First-principles data

crystal, system, theory, remark, result
low-cristobalite SiO2 (101) facet terminated by single silanols at 4.9/nm², "Sn atom (in C6H18N3Sn; bonded to 3 N, and to O of the surface) of the adsorbed product of the step O-H* + Sn(NMe2)4 → O-Sn(NMe2)3* + HNMe2, surface concentration Γ = 0.61 nm⁻²", HSE06 ΔSCF on r²SCAN+rVV10 geometries, "its lab check passed, but had no case like this; its calibration, in a metal, may not carry over; the product may have lower forms", "Sn 3d5/2 binding energy (referenced to the vacuum level of the adsorbate-free surface, calibrated to one measured line) 492.94 eV"
clean silicon(001)-2×1 with its top two layers of germanium, "reaction SiH4(g) → SiH3* + H* (dissociative adsorption) at the two atoms of one dimer (bare Ge and bare Ge), 2.36 nm² surface cell", transition-state theory on r²SCAN+rVV10, this method missed its lab check on barriers, log10 of the reaction rate per free site in s⁻¹ from the gas at 1 Torr and 400 °C 0.8; log10 of the reaction rate per free site in s⁻¹ from the gas at 1 Torr and 600 °C 1.4; log10 of the reaction rate per free site in s⁻¹ from the gas at 1 Torr and 800 °C 1.8; log10 of the reaction rate per free site in s⁻¹ from the gas at 1 Torr and 1000 °C 2.2; log10(k/s⁻¹) from the adsorbed state at 400 °C 7.5; log10(k/s⁻¹) from the adsorbed state at 600 °C 8.5